[TASK] near-interface oxygen vacancy in a-HfO2/a-InGaZn4O7, 1.8 Å from interface 1 on the amorphous HfO2 side (remark: one site in one model; shallow levels aren't counted; the defect moves or rebonds away from this site; a lower structure may be missing): q for E_VBM ≤ EF ≤ E_CBM in a-InGaZn4O7 = 2 e